Computed values

We ran RPBE + dilute-defect thermodynamics on Al3Ta (space group I4/mmm) (0.2 at.% excess Al, D022 structure) (remark: the same calculation in r2SCAN missed its lab check on diffusion in compounds; a lower path may exist) and found that its total effective activation energy along c for diffusion by vacancy pairs (divacancies) at 300 °C, formation plus migration is 4.97 eV.